Calculated properties

crystal & symmetry & system & functional & remark & result \\
\hline
clean AlN(10$\bar{1}$0) surface & - & Al atom (bonded to 2 C and Cl, and to N of the surface) of intact adsorbed AlMe2Cl, coverage 1.08 per nm² & PBEsol ΔSCF on r2SCAN+rVV10 geometries & its lab check passed, but had no case like this; at best metastable, as a reacted form is lower & ΔBE(Al 2p3/2) vs. the substrate peak 1.88 eV \\
ZrSiO$_{4}$ & I4$_{1}$/amd & V$_{Zr}$ defect, charge +1, spin 1/2, about C1 symmetry, nucleus: Si with 4 O at 1.60 to 1.70 Å, 1.7 Å from the atom with the most spin & r2SCAN on HSE06 geometries & the state is in doubt & net spin within the atom's Voronoi cell -0.009 electrons \\
amorphous InZnO_x (In/Zn = 1/5) & - & Zn atom (bonded to 4 O; 3.20 Å from the defect) at an O vacancy holding one H (charge +1; as H on metal; the missing O was bonded to 4 Zn; nearest metals Zn at 1.9 Å, Zn at 2.0 Å, Zn at 2.0 Å, Zn at 2.8 Å and Zn at 3.1 Å) & HSE06 on r2SCAN geometries & such values missed their lab check; a learned potential made the glass & ⁶⁷Zn NMR quadrupolar coupling parameter C_Q 17.0 MHz \\
CH$_{4}$* on the N-terminated ε-TaN(10$\bar{1}$1) surface & - & - & detailed balance with unit sticking on optB88-vdW//rev-vdW-DF2 & the same calculation in rev-vdW-DF2 missed its lab check on binding energies & desorption rate constant at 200 °C, log10(k/s⁻¹) 9.9; desorption rate constant at 300 °C, log10(k/s⁻¹) 10.6; desorption rate constant at 400 °C, log10(k/s⁻¹) 11.1 \\